DFT results

## C substituting for O, with H added, near the a-HfO2/a-In3GaZn2O8 interface, 6.4 Å into the a-In3GaZn2O8 from interface 2
TASK results
remark: one site in one model; shallow levels aren't counted; the passivant doesn't stay bonded at the defect; includes a wider rearrangement of the stack
stable charge with the Fermi level at the VBM of amorphous In3GaZn2O8: 7 e
stable charge with the Fermi level at the CBM of amorphous In3GaZn2O8: 5 e

## N_O near the a-Al2O3/a-In3GaZn2O8 interface, 0.1 Å into the a-In3GaZn2O8 from interface 1
DFT-HSE06 results
remark: one site in one model; shallow levels aren't counted; includes a wider rearrangement of the stack; a more oxidized form may be more stable; its depth differs with its charge
stable charge with the Fermi level at the VBM of amorphous In3GaZn2O8: 5 e
stable charge with the Fermi level at the CBM of amorphous In3GaZn2O8: -1 e